At the r2SCAN level, the (10-2) facet of ordered Hf0.5Zr0.5O2 (P21, #4) shows a surface energy of 1.50 J/m². According to r2SCAN, the (10-10) facet of Ge4Ni6Sc (P-6m2, #187) (without spin polarization) has a surface energy of 1.70 J/m². According to r2SCAN, the (201) surface of CaPd4Si2 (P42/mnm) has a surface energy of 1.35 J/m². According to r2SCAN, the (001) surface of ZrTa3B4 (Pmm2) has a surface energy of 2.80 J/m². According to r2SCAN, the (10-11) facet of Gd2Ni7 (R-3m, #166) has a surface energy of 1.85 J/m². According to r2SCAN, the (001) facet of Ba2LiO4Sc (P4/mmm, #123) has a surface energy of 0.99 J/m². At the r2SCAN+rVV10 level, the (10-3) facet of CaLa2O6Pt (P21/c, #14) shows a surface energy of 1.79 J/m². According to RPBE, the (12-2) facet of Au4DyPd7 (P-1, #2) has a surface energy of 0.86 J/m².